[DFT (PBEsol)] SnGeTe2, sheet, +4% biaxial strain in its plane: mean nearest-neighbour distance = 2.783 Å, thickness t measured between outermost atomic centres = 2.935 Å, shortest Te–X distance (X in the first shell) = 2.707 Å, maximum first-shell bond length around tellurium = 3.379 Å
[DFT (PBE)] RhIrAl2 (P4/mmm), on the lattice of RhCoAl2: mean nearest-neighbour distance = 2.533 Å, mean distance between the iridium site and the 8 closest atoms = 2.551 Å